formula  case  functional  remark  base-10 logarithm of the Arrhenius A factor for reaction from the adsorbed precursor state in s⁻¹ at 250 °C  log10 of the forward rate constant from the adsorbed state (s⁻¹) at 250 °C
methylated amorphous SiO2 as a model for SiOCH, with 2.8 Si–CH3 nm⁻² and 1.4 OH nm⁻²  reaction O-H* + Hf(MeCp)2Me(OMe) → O-Hf(MeCp)2(OMe)* + CH4 (Hf(MeCp)2Me(OMe) = methoxo(methyl)bis(methylcyclopentadienyl)hafnium), lateral cell area 1.45 nm², under 10 Pa of gas  transition-state theory on r2SCAN+rVV10  this method missed its lab check on sticking probabilities; one patch of a glass that a learned potential made; the slab may have a lower form; with estimated vibrations  13.6  6.4